First-principles data

Formula & Space group & System & Theory & Mean hole mass in HSE06 [mₑ] \\
\hline
BaZnO2 & P3121 & carriers: holes & HSE06 with spin-orbit coupling where it matters, averaged at 300 K, over all directions & 4.13 \\
Ag2CdGeTeSe3 & P1 & carriers: holes & HSE06 with spin-orbit coupling where it matters, averaged at 300 K, over all directions & 0.56 \\
AgCu3Al4Te8 & P1 & - & HSE06 with spin-orbit coupling where it matters, averaged at 300 K, over all directions & 0.51 \\
InAl2As3 & Cc & - & HSE06 with spin-orbit coupling where it matters, averaged at 300 K, over all directions & 0.54 \\
BeCdGe2P4 & I-4 & - & HSE06 with spin-orbit coupling where it matters, averaged at 300 K, over all directions & 0.43 \\
CuPt-ordered InGaP2 & R3m & - & HSE06 with spin-orbit coupling where it matters, averaged at 300 K, over all directions & 0.47 \\
MgIn2N2 & R-3m & - & HSE06 with spin-orbit coupling where it matters, averaged at 300 K, over all directions & 0.53 \\
orthorhombic MgGeN2 & - & - & HSE06 with spin-orbit coupling where it matters, averaged at 300 K, over all directions & 1.04 \\
rock-salt SrTe & Fm-3m & - & HSE06 with spin-orbit coupling where it matters, averaged at 300 K, over all directions & 0.52 \\
ZnInPTe & R3m & - & HSE06 with spin-orbit coupling where it matters, averaged at 300 K, over all directions & 0.36 \\
AgAlTe2 & I-42d & - & HSE06 with spin-orbit coupling where it matters, averaged at 300 K, over all directions & 0.54 \\
Sc2TeSe2 & Immm & - & HSE06 with spin-orbit coupling where it matters, averaged at 300 K, over all directions & 0.28 \\